Simulation summary

| crystal | space group | case | functional | result | experimental value |
|---|---|---|---|---|---|
| BaSi2 | Pnma | - | PBE+D4 | calculated largest energy gap near the Fermi level 0.739 eV; calculated highest occupied to lowest unoccupied eigenvalue gap 0.739 eV | band gap 1.3 eV (orthorhombic, BaSi2 type, 300 K, indirect; one of two listed values) |
| D019 WCo$_3$(0001) surface | - | 6.1 Å film | DFT (PBEsol) | density of states N(E) averaged over approximately E$_F$ ± 0.2 eV 1.020 states/eV per atom; spin polarization near E$_F$ -52.20 %; largest atomic spin magnetic moment 0.739 Bohr magnetons | - |